Computed values

compound  space group  system  functional  remark  E − E(P1 order, 32% unlike pairs) [meV/atom]
In2Ga2B4AsP7  P1  P1 order with 17% unlike pairs  PET-OMat-S (machine-learned potential)  doubtful: a label or description may not fit the structure that was computed  5.342